Crystal & Space group & Method & Remark & Result \\
\hline
C27H34N6RuSi3 & R3 & r2SCAN+rVV10 & - & bulk modulus K 9 GPa \\
Ba₃Si₂As₄ & C2/c, no. 15 & r2SCAN+rVV10 & - & mh at 7° to [100] 1.2 m_0; b-axis hole effective mass 2.2 m_0; hole effective mass at 7° from the normal to the ab plane 2.3 m_0 \\
Na₂CaMgF₆ & P2₁/c, no. 14 & r2SCAN & - & ⟨V_Bader⟩(Na) 8.4 Å3; ⟨V_Bader⟩(Ca) 11.4 Å3; ⟨V_Bader⟩(Mg) 4.4 Å3; ⟨V_Bader⟩(F) 15.6 Å3 \\
K₂PdO₃ & P6₃/mcm, no. 193 & r2SCAN & - & average Bader charge of K 0.83 e; average Bader charge of Pd 1.38 e; average Bader charge of O -1.02 e \\
CaSe₂ & C2/c, no. 15 & r2SCAN+rVV10 & - & effective mass of electrons 0.18 m_0 \\
Ba4Sr & I4/m & r2SCAN & elastically unstable & density ρ 3.25 g/cm³ \\
HfZrIn₂ & P4/mmm, no. 123 & r2SCAN & - & reflectance at a wavelength of 450 nm 45 %; reflectance at a wavelength of 550 nm 47 %; reflectance at a wavelength of 633 nm 48 %; reflectance at a wavelength of 650 nm 49 % \\
monoclinic vanadium trioxide & - & r2SCAN+U & - & C44 108 GPa; C55 107 GPa; C66 84.9 GPa; C15 -5.7 GPa; C25 -11.6 GPa; C35 -5.9 GPa \\